First-principles data

At the DFT (PBEsol) level, Ti3Pd2PtGe2Si [Amm2] (+1% uniaxial strain along [001]) shows a density of states within about 0.2 eV of the Fermi energy of 0.526 states/eV per atom, a strain energy of 0.860 meV atom⁻¹ and a stress along the uniaxial loading direction (positive for tension) of 1.883 GPa. At the rMS-RPBEl level, tetragonal CoSi2WZr [I-4m2] ((001) biaxial strain, ε∥ = +3%, ε⊥ = 0) shows a density of states within about 0.2 eV of the Fermi energy of 0.745 states/eV per atom, a spin polarisation near the Fermi level of -18.15 % and a largest on-site spin moment of 1.336 μ_B. At the DFT-LDA level, monoclinic Co4Ni2Pd3 [C2/m] shows a density of states within about 0.2 eV of the Fermi energy of 1.041 states/eV per atom, a spin polarisation near the Fermi level of -68.95 % and a largest on-site spin moment of 1.751 μ_B. According to DFT (PBEsol), Ta4WC4 [I4/m] has a density of states within about 0.2 eV of the Fermi energy of 0.247 states/eV per atom. According to DFT (PBEsol), orthorhombic MoRu2Si3Zr3 [Amm2] (-1.5% [001] uniaxial strain, lateral dimensions fixed) (remark: doubtful: the average over energy may be far from the value at the Fermi level itself, and can even change the other way) has a density of states within about 0.2 eV of the Fermi energy of 0.353 states/eV per atom. According to DFT (PBEsol), orthorhombic Cu2MgSiTe4 [Amm2] has a density of states within about 0.2 eV of the Fermi energy of 0.294 states/eV per atom. At the DFT (PBEsol) level, tetragonal Lu4S2SiSn [I-4m2] shows a density of states within about 0.2 eV of the Fermi energy of 0.231 states/eV per atom. At the DFT (PBEsol) level, monoclinic Mo6Nb2Ta [C2/m] (uniaxial [100] strain of -4.5%) shows a density of states within about 0.2 eV of the Fermi energy of 0.522 states/eV per atom, a strain energy of 29.89 meV atom⁻¹ and a stress along the uniaxial loading direction (positive for tension) of -13.39 GPa.